Calculated properties

RhPt in P4/mmm; DFT (LDA); ρ$_{0λ}$ along c 3.072 10⁻¹⁶ Ω m²
IrPd in P4/mmm; DFT-PBE; ρ$_{0λ}$ along c 4.749 10⁻¹⁶ Ω m²